According to DFT-PBEsol, VFe5Cu2 (space group I4/mmm) (remark: doubtful) has a crystal density of 8.397 g/cc, a mean nearest-neighbour distance of 2.427 Å, a cell parameter a of 3.433 Å, a lattice parameter c of 15.35 Å and an avg. NN distance at the Fe site (12 neighbors) of 2.527 Å. According to DFT-PBEsol, orthorhombic Ni3Ag5 (space group Cmmm, No. 65) (↑↓↑↓ spin stacking of (100) planes) has a crystal density of 10.42 g/cc and a mean nearest-neighbour distance of 2.665 Å. According to DFT-r2SCAN, trigonal BaRhPO6 (space group P-31c, No. 163) has a crystal density of 5.033 g/cc, a mean nearest-neighbour distance of 1.841 Å, a cell parameter a of 4.934 Å, a lattice parameter c of 11.49 Å and an avg. NN distance at the P site (6 neighbors) of 1.705 Å. According to HSE06+D3, rhombohedral C4Cl3CoO4Si (space group R3, No. 146) has a crystal density of 1.952 g/cc, a mean nearest-neighbour distance of 1.469 Å, a cell parameter a of 10.02 Å, a lattice parameter c of 8.972 Å and an avg. NN distance at the Si site (4 neighbors) of 2.105 Å. At the DFT-PBEsol level, tetragonal BeZnO2 (space group I-42d, No. 122) shows a crystal density of 4.907 g/cc, a mean nearest-neighbour distance of 1.738 Å, a cell parameter a of 4.257 Å, a lattice parameter c of 7.948 Å and an avg. NN distance at the Zn site (4 neighbors) of 1.972 Å. At the DFT-r2SCAN level, tetragonal Ir5Pt3 (space group I-4m2, No. 119) shows a crystal density of 21.89 g/cc, a mean nearest-neighbour distance of 2.724 Å, a cell parameter a of 3.881 Å, a lattice parameter c of 15.58 Å and an avg. NN distance at the Ir site (12 neighbors) of 2.745 Å. According to DFT-r2SCAN, orthorhombic Ta5Sb (space group Cmmm, No. 65) has a crystal density of 15.44 g/cc, a mean nearest-neighbour distance of 2.856 Å, a cell parameter a of 4.585 Å, a length of lattice vector b of 13.61 Å, a lattice parameter c of 3.538 Å and a d_min(Ta–any atom) of 2.835 Å. According to DFT-r2SCAN, orthorhombic AlAg (space group Pmma, No. 51) has a crystal density of 6.878 g/cc, a mean nearest-neighbour distance of 2.814 Å, a cell parameter a of 4.692 Å, a length of lattice vector b of 2.848 Å, a lattice parameter c of 4.874 Å and an avg. NN distance at the Al site (12 neighbors) of 2.844 Å. According to DFT-r2SCAN, Sc5Sb4S (space group I4/m) has a crystal density of 5.169 g/cc, a mean nearest-neighbour distance of 2.802 Å, a cell parameter a of 9.081 Å, a lattice parameter c of 5.796 Å and an avg. NN distance at the S site (6 neighbors) of 2.785 Å. According to DFT-r2SCAN, rhombohedral La2AlInO6 (space group R-3, No. 148) has a crystal density of 6.876 g/cc, a mean nearest-neighbour distance of 2.033 Å, a cell parameter a of 5.649 Å, a lattice parameter c of 13.52 Å and an avg. NN distance at the In site (6 neighbors) of 2.145 Å. At the r2SCAN+rVV10 level, Ti4S3SeTe4 (space group P3m1) shows a crystal density of 5.126 g/cc, a mean nearest-neighbour distance of 2.631 Å, a cell parameter a of 3.542 Å, a lattice parameter c of 26.15 Å and an avg. NN distance at the Ti site (6 neighbors) of 2.638 Å. At the DFT-r2SCAN level, tetragonal Y2TaNbSn2 (space group P-4m2, No. 115) shows a crystal density of 7.982 g/cc, a mean nearest-neighbour distance of 2.980 Å, a cell parameter a of 4.212 Å, a lattice parameter c of 8.080 Å and an avg. NN distance at the Sn site (9 neighbors) of 3.030 Å. According to DFT-r2SCAN, InB6As3Sb4 (space group R3m) has a crystal density of 5.702 g/cc, a mean nearest-neighbour distance of 2.201 Å, a cell parameter a of 3.517 Å, a lattice parameter c of 72.72 Å and an avg. NN distance at the B site (4 neighbors) of 2.178 Å. At the r2SCAN+rVV10 level, trigonal CaH2Se2 (space group P-3m1, No. 164) shows a crystal density of 3.066 g/cc, a mean nearest-neighbour distance of 1.763 Å, a cell parameter a of 4.542 Å, a lattice parameter c of 6.064 Å and an average Se-site bond length (first coordination sphere) of 1.463 Å. According to DFT-r2SCAN, Tl4Se5Te (space group I4/m) has a crystal density of 7.940 g/cc, a mean nearest-neighbour distance of 2.924 Å, a cell parameter a of 9.681 Å, a lattice parameter c of 5.980 Å and an average Se-site bond length (first coordination sphere) of 2.897 Å. According to DFT-r2SCAN, tetragonal La4Ni6Rh2SiGe7 (space group I-42m, No. 121) has a crystal density of 7.931 g/cc, a mean nearest-neighbour distance of 2.570 Å, a cell parameter a of 5.909 Å, a lattice parameter c of 19.79 Å and an avg. NN distance at the Rh site (4 neighbors) of 2.466 Å.